Simulation summary

Compound & Space group & Functional & Surface energy [J/m²] & Work function [eV] & lab value \\
\hline
rock-salt LaO & Fm$\bar{3}$m, #225 & r2SCAN, for its lowest face & 0.85 & 2.47 & - \\
rock-salt TiC & Fm-3m & r2SCAN, for its lowest face & 1.78 & 4.61 & work function = 3.53 eV \\
Lu-Zr compound LuZr & P$\bar{6}$m2, #187 & r2SCAN, for its lowest face & 1.38 & 3.60 & - \\
ScZr2In & I4/mmm & r2SCAN, for its lowest face & 1.44 & 3.96 & - \\